Simulation summary

subsurface C_i at the Si-terminated C49-TiSi₂(021) surface, axes a < c < b, 1.2 C atoms/nm², most stable site up to 2.37 Å deep | rev-vdW-DF2 (remark: the real surface would probably be partly covered by its own adatoms) | z(C) − z(top atoms of clean surface): -0.88 Å | d_min(C–Si): 1.91 Å | d_min(C–Ti): 2.01 Å | AIM atomic charge q_C: -2.26 e